DFT results

rhombohedral Al3 As5 B2(112̄0) slab [R3m], 5.6 Å slab by PET-OMAD-S (machine-learned potential) → E_surf 0.55 J m⁻²